PBEsol predicts that a (101̄0) slab of InTi₃ (≈10 Å thick, In → Al substitution at the outermost In sites) has a nearest-neighbor distance averaged over all atoms of 2.807 angstrom, a thickness d from the bottommost to the topmost atom of 8.218 angstrom and a separation between a replacement atom and the closest atom in the rest of the thin film of 2.782 angstrom.